Task: estimate the rev-vdW-DF2//r2SCAN+rVV10 result for the reaction 1/2 H2(g) → H(surface) on initially clean GaN(10-10) after adsorption of 2.0 H atoms per nm² (0.99 nm² surface cell) (remark: not checked against measurements).
Answer: average reaction energy from zero to this coverage -0.86 eV

Q: What does r2SCAN+rVV10 give for the reaction H(surface) + 1/2 Cl2(g) → Cl(surface) + 1/2 H2(g) on H-terminated Ge(110) (one H per top Ge atom) with 0.7 H per nm² replaced by Cl (1.36 nm² surface cell) (remark: this method missed its lab check on metals)?
A: The average reaction energy from zero to this coverage is -1.70 eV.

Q: What does rev-vdW-DF2//r2SCAN+rVV10 give for the reaction HI(g) → I(surface) + 1/2 H2(g) on initially clean InP(110) after adsorption of 1.4 I atoms per nm² (1.47 nm² surface cell) (remark: r2SCAN+rVV10 missed its lab check on metals)?
A: The average reaction energy from zero to this coverage is -1.08 eV.

Q: What does HSE06//r2SCAN+rVV10 give for the reaction HCl(g) → HCl(surface, split or whole) on (111) surface of cubic bixbyite In2O3, initially clean, following adsorption of 6.8 HCl nm⁻² (1.78 nm² surface cell) (remark: not checked against measurements; a rebuilt layer, which a real surface needn't reach)?
A: The average reaction energy from zero to this coverage is -1.44 eV and the mean reaction energy between 5.1 nm⁻² and this coverage is -1.27 eV.

Q: What does rev-vdW-DF2//r2SCAN+rVV10 give for the reaction F(g) → F(surface) on rearranged form of bare C54-TiSi2(001), after adsorbing 3.8 F per nm² (1.57 nm² cell) (remark: not checked against measurements; a rebuilt layer, which a real surface needn't reach)?
A: The average reaction energy from zero to this coverage is -5.64 eV.

Q: What does rev-vdW-DF2//r2SCAN+rVV10 give for the reaction Br(g) → Br(surface) on initially bare Ir(100), after adsorbing 6.8 Br per nm² (1.18 nm² cell) (remark: r2SCAN+rVV10 missed its lab check)?
A: The average reaction energy from zero to this coverage is -3.19 eV.

Task: estimate the RPBE//r2SCAN+rVV10 result for the reaction O(surface) + Br2(g) → 2 Br(surface) + 1/2 O2(g) on originally bare (1-102) face of alpha-Al2O3 with 4.1 oxygen atoms removed per square nanometer and 2 Br put in place of each (1.22 nm² surface cell) (remark: not checked against measurements; a rebuilt layer, which a real surface needn't reach).
Answer: average reaction energy from zero to this coverage 0.88 eV

Q: What does HSE06//r2SCAN+rVV10 give for the reaction O(surface) + Br2(g) → 2 Br(surface) + 1/2 O2(g) on rearranged bare monoclinic ZrO2(001) after replacement of 0.9 O/nm² with 2 Br each (1.07 nm² surface cell) (remark: not checked against measurements)?
A: The average reaction energy from zero to this coverage is -1.08 eV.

Task: estimate the rev-vdW-DF2//r2SCAN+rVV10 result for the reaction O(surface) + Cl2(g) → 2 Cl(surface) + 1/2 O2(g) on tetragonal SrTiO3(001) with a TiO2 top layer, originally bare, after O-to-Cl substitution of 5.0 O per nm² at 2 Cl per replaced O (1.21 nm² surface cell) (remark: not checked against measurements; a rebuilt layer, which a real surface needn't reach).
Answer: average reaction energy from zero to this coverage -0.68 eV

Task: estimate the rev-vdW-DF2//r2SCAN+rVV10 result for the reaction H2O(g) → O(surface) + H2(g) on O/Pd(111) with 3.8 O atoms nm⁻² adsorbed on the originally clean surface (0.79 nm² surface cell) (remark: r2SCAN+rVV10 missed its lab check; its electronic state is in doubt; r2SCAN+rVV10's magnetism here may be an artefact).
Answer: average reaction energy from zero to this coverage 1.02 eV

Task: estimate the rev-vdW-DF2//r2SCAN+rVV10 result for the reaction O(g) → O(surface) on O/Nb(110) with 3.3 O atoms nm⁻² adsorbed on the originally clean surface (0.92 nm² surface cell) (remark: r2SCAN+rVV10 missed its lab check).
Answer: average reaction energy from zero to this coverage -8.06 eV

Task: estimate the r2SCAN+rVV10 result for the reaction H(surface) + 1/2 Cl2(g) → Cl(surface) + 1/2 H2(g) on diamond(100)-(2×1), with one H on each dimer atom, after replacing 4.0 H per nm² by Cl (1.01 nm² cell) (remark: this method missed its lab check on metals).
Answer: average reaction energy from zero to this coverage -0.35 eV

Q: What does r2SCAN+rVV10 give for the reaction N(surface) + 3 HF(g) → 3 F(surface) + NH3(g) on initially bare cubic TaN(100), after replacing 5.2 N per nm² by 3 F each (0.77 nm² cell) (remark: not checked against measurements; a rebuilt layer, which a real surface needn't reach; r2SCAN+rVV10's magnetism here may be an artefact; the slab may be too thin; the starting surface has a lower form)?
A: The average reaction energy from zero to this coverage is -4.07 eV and the mean reaction energy between 2.6 nm⁻² and this coverage is -3.36 eV.

Task: estimate the HSE06//r2SCAN+rVV10 result for the reaction O(surface) + 2 HBr(g) → 2 Br(surface) + H2O(g) on initially clean bixbyite Y2O3(111) with 3.1 O atoms per nm² each replaced by 2 Br (1.94 nm² surface cell) (remark: not checked against measurements; a rebuilt layer, which a real surface needn't reach).
Answer: average reaction energy from zero to this coverage -2.86 eV and mean reaction energy between 1.5 nm⁻² and this coverage -2.18 eV

Q: What does rev-vdW-DF2//r2SCAN+rVV10 give for the reaction Br(surface) + 1/2 F2(g) → F(surface) + 1/2 Br2(g) on Si(100)(2×1)-Br (one Br atop each dimer atom) with 3.4 F per nm² substituted for Br (1.18 nm² surface cell) (remark: r2SCAN+rVV10 missed its lab check on metals)?
A: The average reaction energy from zero to this coverage is -2.39 eV.

Q: What does RPBE//r2SCAN+rVV10 give for the reaction 1/2 F2(g) → F(surface) on initially bare Ag(100), after adsorbing 18.1 F per nm² (1.33 nm² cell) (remark: r2SCAN+rVV10 missed its lab check; a rebuilt layer, which a real surface needn't reach)?
A: The average reaction energy from zero to this coverage is -2.04 eV and the mean reaction energy between 12.0 nm⁻² and this coverage is -2.02 eV.

Q: What does r2SCAN+rVV10 give for the reaction 1/2 H2(g) → H(surface) on H/Rh(100) with 27.9 H atoms nm⁻² adsorbed on the originally clean surface (1.15 nm² surface cell) (remark: this method missed its lab check; its electronic state is in doubt; r2SCAN+rVV10's magnetism here may be an artefact)?
A: The average reaction energy from zero to this coverage is -0.47 eV and the mean reaction energy between 20.9 nm⁻² and this coverage is -0.25 eV.

Q: What does r2SCAN+rVV10 give for the reaction O(surface) + F2(g) → 2 F(surface) + 1/2 O2(g) on initially bare monoclinic WO3(001), after replacing 5.5 O per nm² by 2 F each (1.08 nm² cell) (remark: not checked against measurements; a rebuilt layer, which a real surface needn't reach)?
A: The average reaction energy from zero to this coverage is -3.92 eV.

Task: estimate the RPBE//r2SCAN+rVV10 result for the reaction HCl(g) → Cl(surface) + 1/2 H2(g) on initially clean In0.5Ga0.5As(110) after adsorption of 5.5 Cl atoms per nm² (1.46 nm² surface cell) (remark: r2SCAN+rVV10 missed its lab check on metals; a rebuilt layer, which a real surface needn't reach; the alloy is an ordered stand-in).
Answer: average reaction energy from zero to this coverage -0.61 eV

Task: estimate the rev-vdW-DF2//r2SCAN+rVV10 result for the reaction 1/2 O2(g) → O(surface) on 4H-SiC(11-20), clean before adsorbing 0.9 O nm⁻² (1.07 nm² surface cell) (remark: r2SCAN+rVV10 missed its lab check on metals; a rebuilt layer, which a real surface needn't reach; this coverage is unstable against its neighbours, or a lower structure was missed).
Answer: average reaction energy from zero to this coverage -2.98 eV

Q: What does r2SCAN+rVV10 give for the reaction H2S(g) → S(surface) + H2(g) on initially clean ZrN(100) after adsorption of 9.5 S atoms per nm² (0.84 nm² surface cell) (remark: not checked against measurements; a rebuilt layer, which a real surface needn't reach; the slab may be too thin)?
A: The average reaction energy from zero to this coverage is -1.60 eV.

Task: estimate the r2SCAN+rVV10 result for the reaction S(g) → S(surface) on S/Au(100) with 0.7 S atoms nm⁻² adsorbed on the originally clean surface (1.34 nm² surface cell) (remark: this method missed its lab check).
Answer: average reaction energy from zero to this coverage -3.92 eV

Q: What does RPBE//r2SCAN+rVV10 give for the reaction HCl(g) → HCl(surface, split or whole) on amorphous HfO2 with 6.7 OH/nm² after adsorption of 1.7 HCl/nm² (1.20 nm² surface cell) (remark: not checked against measurements; a rebuilt layer, which a real surface needn't reach; one patch of a glass that a learned potential made)?
A: The average reaction energy from zero to this coverage is -1.12 eV and the mean reaction energy between 0.8 nm⁻² and this coverage is -1.71 eV.

Task: estimate the RPBE//r2SCAN+rVV10 result for the reaction Br(g) → Br(surface) on Br/Mo(211) with 2.1 Br atoms nm⁻² adsorbed on the originally clean surface (0.97 nm² surface cell) (remark: r2SCAN+rVV10 missed its lab check; its electronic state is in doubt; r2SCAN+rVV10's magnetism here may be an artefact).
Answer: average reaction energy from zero to this coverage -3.82 eV

Q: What does rev-vdW-DF2//r2SCAN+rVV10 give for the reaction 1/2 N2(g) → N(surface) on initially adsorbate-free CoSi2(111) with an outermost Si-Co-Si trilayer, bearing 0.9 adsorbed N atoms per nm² (1.10 nm² surface cell) (remark: not checked against measurements; a rebuilt layer, which a real surface needn't reach; r2SCAN+rVV10's magnetism here may be an artefact)?
A: The average reaction energy from zero to this coverage is -0.03 eV.

Q: What does r2SCAN+rVV10 give for the reaction HBr(g) → Br(surface) + 1/2 H2(g) on initially clean GaAs(110) after adsorption of 11.8 Br atoms per nm² (1.35 nm² surface cell) (remark: this method missed its lab check on metals; a rebuilt layer, which a real surface needn't reach)?
A: The average reaction energy from zero to this coverage is -0.87 eV.

Task: estimate the HSE06//r2SCAN+rVV10 result for the reaction N(surface) + 3/2 Br2(g) → 3 Br(surface) + 1/2 N2(g) on rearranged bare β-Si3N4(0001) after 3-for-1 replacement of nitrogen by bromine (4.0 N replaced per nm²) (1.50 nm² surface cell) (remark: not checked against measurements; a rebuilt layer, which a real surface needn't reach; its edge-sharing tetrahedra may be unusually reactive).
Answer: average reaction energy from zero to this coverage -3.19 eV

Task: estimate the r2SCAN+rVV10 result for the reaction O(surface) + 2 HF(g) → 2 F(surface) + H2O(g) on fluorinated anatase TiO2(101), with 5.2 terminal F and 5.2 bridging F per nm², after replacing 0.9 O per nm² by 2 F each (1.16 nm² cell) (remark: not checked against measurements; a rebuilt layer, which a real surface needn't reach).
Answer: average reaction energy from zero to this coverage -0.28 eV

Task: estimate the rev-vdW-DF2//r2SCAN+rVV10 result for the reaction HCl(g) → Cl(surface) + 1/2 H2(g) on Cl/Ta(110) with 4.3 Cl atoms nm⁻² adsorbed on the originally clean surface (0.92 nm² surface cell) (remark: r2SCAN+rVV10 missed its lab check).
Answer: average reaction energy from zero to this coverage -2.49 eV

Task: estimate the RPBE//r2SCAN+rVV10 result for the reaction NH3(g) → N(surface) + 3/2 H2(g) on initially bare Al(100), after adsorbing 12.6 N per nm² (1.27 nm² cell) (remark: r2SCAN+rVV10 missed its lab check; a rebuilt layer, which a real surface needn't reach).
Answer: average reaction energy from zero to this coverage -0.82 eV

Task: estimate the RPBE//r2SCAN+rVV10 result for the reaction OH(surface) + HCl(g) → Cl(surface) + H2O(g) on α-quartz SiO2(0001) with 9.7 geminal silanols per nm², following Cl-for-OH substitution at 6.3 per nm² (1.44 nm² surface cell) (remark: not checked against measurements; a rebuilt layer, which a real surface needn't reach).
Answer: average reaction energy from zero to this coverage 0.37 eV and mean reaction energy between 3.5 nm⁻² and this coverage 0.24 eV

Task: estimate the RPA@PBEsol//r2SCAN+rVV10 result for the reaction O(surface) + H2S(g) → S(surface) + H2O(g) on initially bare α-MoO3(010), after replacing 3.1 O per nm² by S (1.29 nm² cell) (remark: not checked against measurements; the slab may be too thin).
Answer: average reaction energy from zero to this coverage -0.22 eV